First-principles data

| crystal | symmetry | case | theory | result |
|---|---|---|---|---|
| Li₂HgSiO₄ | Pc | - | DD-RSH-CAM with spin-orbit coupling | computed excess of the smallest direct bandgap over the fundamental bandgap at the DD-RSH-CAM level 0.09 eV |
| Ba₂CaH₆ | Fm-3m | - | HSE06 | computed smallest direct gap 3.29 eV |
| ZnWN₂ | P6₃/mmc | - | HSE06 | computed smallest direct gap 2.23 eV; computed band gap in the presence of spin-orbit coupling 1.19 eV |
| CuMg₄O₅ | P1 | - | r2SCAN+U | volume per atom 9.3 Å³/atom |
| Ta₄MoFe | P4/mmm | (110) surface plane | r²SCAN | electron work function 4.61 eV |
| LiPrO₂ | P2₁/c | - | r2SCAN+rVV10 | splitting between the lowest and next conduction bands at the conduction band minimum 1.22 eV; minimum energy spacing between the highest and second-highest valence bands near the band edge 0.13 eV; effective hole mass mh* along the direction of smallest mass 0.83 mₑ; effective hole mass mh* along the direction of largest mass 7.47 mₑ; splitting between the spin-up and spin-down valence band maxima 0.00 eV; splitting between the top two valence bands at the VBM 0.42 eV |
| Ta₅Se₂ | I4/mmm | (001) surface plane | r2SCAN+rVV10 | electron work function 3.88 eV |
| Ba₃BeO₃(O₂) | P2₁ | - | PBEsol | magnetic moment per atom 0.00 μB/atom |